Relaxed structures from a DFT study of CH2CCH adsorbed on Al/Cu-terminated θ-CuAl2(101)

They can include metastable forms and reference structures, such as a clean host or a free molecule. Learned potentials proposed many of the starting structures, and made any amorphous part.

A slab (Al48C3Cu24H3), relaxed in rev-vdW-DF2 with the first 30 atoms held:
78
Lattice="12.0884 0 0 -3.0221 11.6434 0 0 0 22.5" pbc="T T F"
Al 3.979 2.763 6
Al 10.023 2.763 6
Al 0.957 6.644 6
Al 7.001 6.644 6
Al -2.065 10.525 6
Al 3.979 10.525 6
Cu 0 1.254 6.348
Cu 6.044 1.254 6.348
Cu 3.022 5.135 6.348
Cu 9.066 5.135 6.348
Cu 0 9.016 6.348
Cu 6.044 9.016 6.348
Al 0.957 3.626 6.696
Al 7.001 3.626 6.696
Al 3.979 7.507 6.696
Al 10.023 7.507 6.696
Al 0.957 11.388 6.696
Al 7.001 11.388 6.696
Al 2.065 1.235 7.896
Al 8.11 1.235 7.896
Al -0.957 5.116 7.896
Al 5.088 5.116 7.896
Al 2.065 8.997 7.896
Al 8.11 8.997 7.896
Cu 3.022 3.607 8.244
Cu 9.066 3.607 8.244
Cu 0 7.488 8.244
Cu 6.044 7.488 8.244
Cu 3.022 11.369 8.244
Cu 9.066 11.369 8.244
Al 5.062 2.077 8.598
Al 11.115 2.079 8.614
Al 2.05 5.956 8.586
Al 8.086 5.963 8.585
Al -0.957 9.847 8.604
Al 5.034 9.838 8.597
Al 7.02 3.576 9.735
Al 3.984 7.441 9.736
Al 6.993 11.313 9.748
Al 0.972 3.578 9.767
Al 10.033 7.434 9.755
Al 0.972 11.354 9.784
Cu 9.043 2.037 10.144
Cu -0.014 5.909 10.14
Cu 6.017 5.909 10.137
Cu 9.025 9.784 10.122
Cu 3 2.062 10.152
Cu 2.986 9.835 10.203
Al 0.842 0.556 10.442
Al 6.938 0.544 10.538
Al 10.038 4.376 10.498
Al 1.004 8.201 10.491
Al 6.987 8.243 10.503
Al 3.985 4.319 10.563
Al 8.071 5.868 11.637
Al -1.046 9.658 11.598
Al 5.038 9.753 11.647
Al 11.078 2.051 11.731
Al 2.011 5.838 11.677
Al 5.023 2.035 11.804
Cu 2.755 0.312 11.893
Cu 9.087 0.426 12.023
Cu 0.003 4.318 12.048
Cu 6.097 4.325 12.027
Cu 3.047 8.139 11.999
Cu 9.049 8.169 12.024
Al 7.753 2.563 12.311
Al -1.367 6.405 12.345
Al 4.693 6.384 12.333
Al 1.626 10.224 12.347
Al 7.696 10.266 12.335
Al 1.835 2.757 12.405
C 4.111 1.09 13.336
C 2.813 1.515 13.647
C 1.773 11.554 13.936
H 5.88 0.039 14.087
H 2.313 1.094 14.537
H 1.3 11.152 14.848

A slab (Al48C3Cu24H3), relaxed in rev-vdW-DF2 with the first 30 atoms held:
78
Lattice="12.0884 0 0 -3.0221 11.6434 0 0 0 22.5" pbc="T T F"
Al 3.979 2.763 6
Al 10.023 2.763 6
Al 0.957 6.644 6
Al 7.001 6.644 6
Al -2.065 10.525 6
Al 3.979 10.525 6
Cu 0 1.254 6.348
Cu 6.044 1.254 6.348
Cu 3.022 5.135 6.348
Cu 9.066 5.135 6.348
Cu 0 9.016 6.348
Cu 6.044 9.016 6.348
Al 0.957 3.626 6.696
Al 7.001 3.626 6.696
Al 3.979 7.507 6.696
Al 10.023 7.507 6.696
Al 0.957 11.388 6.696
Al 7.001 11.388 6.696
Al 2.065 1.235 7.896
Al 8.11 1.235 7.896
Al -0.957 5.116 7.896
Al 5.088 5.116 7.896
Al 2.065 8.997 7.896
Al 8.11 8.997 7.896
Cu 3.022 3.607 8.244
Cu 9.066 3.607 8.244
Cu 0 7.488 8.244
Cu 6.044 7.488 8.244
Cu 3.022 11.369 8.244
Cu 9.066 11.369 8.244
Al 5.053 2.071 8.569
Al 11.098 2.081 8.591
Al 2.052 5.965 8.62
Al 8.079 5.956 8.601
Al -0.984 9.845 8.577
Al 5.078 9.835 8.594
Al 7.022 3.563 9.707
Al 10.037 7.45 9.732
Al 0.951 11.325 9.745
Al 7.016 11.318 9.746
Al 0.946 3.558 9.753
Al 3.997 7.466 9.765
Cu 2.956 2.022 10.116
Cu -0.024 5.914 10.146
Cu 3.007 9.81 10.132
Cu 9.044 9.787 10.128
Cu 9.057 2.047 10.155
Cu 6.017 5.916 10.178
Al 0.919 0.485 10.506
Al 7.046 0.468 10.533
Al 3.914 4.398 10.498
Al 7.016 8.193 10.547
Al 0.969 8.263 10.493
Al 9.946 4.417 10.558
Al 4.972 1.845 11.563
Al -1.002 9.75 11.642
Al 11.074 1.998 11.685
Al 2.035 5.936 11.714
Al 5.038 9.726 11.661
Al 8.067 5.925 11.823
Cu 5.897 4.095 11.86
Cu 2.973 0.4 12.025
Cu 9.118 0.369 12.019
Cu 0.025 4.315 12.027
Cu 3.007 8.227 12.033
Cu 9.122 8.205 12.019
Al 1.648 2.508 12.333
Al 7.937 2.508 12.348
Al -1.289 6.464 12.321
Al 1.658 10.313 12.339
Al 7.734 10.258 12.334
Al 4.864 6.695 12.38
C 7.005 5.176 13.353
C 7.043 3.795 13.59
C 6.023 6.103 13.988
H 6.471 7.048 14.342
H 6.449 3.384 14.426
H 5.412 5.654 14.791
